DFT results

Formula; System; Method; Remark; Decadic logarithm of the rate coefficient in s⁻¹ for reaction out of the adsorbed state at 250 °C
methylated a-SiO2 representing SiOCH, with surface densities of 2.8 nm⁻² for Si-CH3 and 1.4 nm⁻² for OH; "reaction [C2H3O2]* + Ru(tmm)(CO)3 → [C2H3O2]Ru(tmm)(CO)2* + CO (Ru(tmm)(CO)3 = tricarbonyl(trimethylenemethane)ruthenium) at a full inhibitor layer of acetic acid (bound by AcOH + OH* → C2H3O2* + H2O; 0.7 per nm²), 1.45 nm² surface unit cell, gas-phase pressure of 10 Pa"; transition-state theory on HSE06-D3(BJ)//r²SCAN+rVV10; "not checked against measurements; an unconfirmed saddle; one patch of a glass that a learned potential made; the slab may have a lower form; with estimated vibrations"; -6.8